{"formula": "Pb4SnS5", "sg": "R-3m", "xc": "r²SCAN", "lattice parameter a [Å]": 4.202, "c lattice constant [Å]": 51.47, "density [g/cc]": 7.011, "mean nearest-neighbour (NN) spacing [Å]": 2.964, "shortest Pb–neighbor distance in the first coordination shell [Å]": 2.981, "maximum distance from Pb to its first-shell neighbors [Å]": 2.989}
{"formula": "Rb2LaYTe4", "sg": "P2/m", "xc": "r²SCAN", "volume per atom [Å³ per atom]": 39.5}
{"formula": "ScTiCo2", "sg": "P4/mmm", "xc": "PET-OMat-S (machine-learned potential)", "second-order elastic constant C44 [GPa]": 56.58, "Poisson's ratio ν_H in the Hill approximation": 0.326, "longitudinal wave velocity of the polycrystalline aggregate [km s⁻¹]": 5.674, "speed of sound (shear waves, polycrystal) [km s⁻¹]": 2.884, "Debye temperature Θ_D from the average sound velocity [K]": 397.0}
{"formula": "MnCoNi14", "sg": "Amm2", "case": "-1.2% uniaxial strain along [010]", "xc": "HSE06", "magnetic moment per atom [μB/atom]": 1.07}